Computed values

DFT (r2SCAN) gives Ni6Zn2Ge in P-62m a volume-normalised absorption cross-section of a small spherical particle in water over 400–700 nm of 23 μm²/μm³ and a volume-normalised absorption cross-section of a small spherical particle in water over 700–1350 nm of 5.3 μm²/μm³.

DFT (r2SCAN) predicts that Sr3PdPt6B2 in R-3m has a volume-normalised absorption cross-section of a small spherical particle in water over 400–700 nm of 20 μm²/μm³ and a volume-normalised absorption cross-section of a small spherical particle in water over 700–1350 nm of 4.2 μm²/μm³.

DFT (r2SCAN) predicts that NiVTa in Amm2 has a volume-normalised absorption cross-section of a small spherical particle in water over 400–700 nm of 11 μm²/μm³ and a volume-normalised absorption cross-section of a small spherical particle in water over 700–1350 nm of 3.4 μm²/μm³.

DFT (r2SCAN) gives V6CP2 in C2/m a volume-normalised absorption cross-section of a small spherical particle in water over 400–700 nm of 13 μm²/μm³ and a volume-normalised absorption cross-section of a small spherical particle in water over 700–1350 nm of 4.0 μm²/μm³.

DFT (r2SCAN) gives Ni2MnLa in R-3m a volume-normalised absorption cross-section of a small spherical particle in water over 400–700 nm of 16 μm²/μm³ and a volume-normalised absorption cross-section of a small spherical particle in water over 700–1350 nm of 4.7 μm²/μm³.

DFT (r2SCAN) predicts that PtRhTaTi in I-4m2 has a volume-normalised absorption cross-section of a small spherical particle in water over 400–700 nm of 10 μm²/μm³ and a volume-normalised absorption cross-section of a small spherical particle in water over 700–1350 nm of 4.4 μm²/μm³.

DFT (r2SCAN) gives Sn6Au4La in I-42m a volume-normalised absorption cross-section of a small spherical particle in water over 400–700 nm of 11 μm²/μm³ and a volume-normalised absorption cross-section of a small spherical particle in water over 700–1350 nm of 3.2 μm²/μm³.

DFT (r2SCAN) predicts that Ba2Pd4InSb3 in P-4m2 has a volume-normalised absorption cross-section of a small spherical particle in water over 400–700 nm of 28 μm²/μm³ and a volume-normalised absorption cross-section of a small spherical particle in water over 700–1350 nm of 7.4 μm²/μm³.

DFT (r2SCAN) gives IrSr2N2 in I4/mmm a volume-normalised absorption cross-section of a small spherical particle in water over 400–700 nm of 9.2 μm²/μm³ and a volume-normalised absorption cross-section of a small spherical particle in water over 700–1350 nm of 6.7 μm²/μm³.

DFT (r2SCAN) gives PtPd2Ba2 in Immm a volume-normalised absorption cross-section of a small spherical particle in water over 400–700 nm of 14 μm²/μm³ and a volume-normalised absorption cross-section of a small spherical particle in water over 700–1350 nm of 5.6 μm²/μm³.

DFT (r2SCAN) gives Nb2TaAs in I-4 a volume-normalised absorption cross-section of a small spherical particle in water over 400–700 nm of 12 μm²/μm³ and a volume-normalised absorption cross-section of a small spherical particle in water over 700–1350 nm of 3.8 μm²/μm³.

r²SCAN+rVV10 gives BaSrSb in F-43m a volume-normalised absorption cross-section of a small spherical particle in water over 400–700 nm of 6.7 μm²/μm³ and a volume-normalised absorption cross-section of a small spherical particle in water over 700–1350 nm of 7.2 μm²/μm³.

DFT (r2SCAN) predicts that Au5Ag in Amm2 has a volume-normalised absorption cross-section of a small spherical particle in water over 400–700 nm of 32 μm²/μm³ and a volume-normalised absorption cross-section of a small spherical particle in water over 700–1350 nm of 0.97 μm²/μm³.

DFT (r2SCAN) predicts that Ga4InZn3Ca2 in P-4m2 has a volume-normalised absorption cross-section of a small spherical particle in water over 400–700 nm of 11 μm²/μm³ and a volume-normalised absorption cross-section of a small spherical particle in water over 700–1350 nm of 5.3 μm²/μm³.

DFT (r2SCAN) gives half-Heusler RuHfSb a volume-normalised absorption cross-section of a small spherical particle in water over 400–700 nm of 5.6 μm²/μm³ and a volume-normalised absorption cross-section of a small spherical particle in water over 700–1350 nm of 9.3 μm²/μm³.

DFT (r2SCAN) predicts that Rh3Ta2Mg in P4/mmm has a volume-normalised absorption cross-section of a small spherical particle in water over 400–700 nm of 14 μm²/μm³ and a volume-normalised absorption cross-section of a small spherical particle in water over 700–1350 nm of 5.3 μm²/μm³.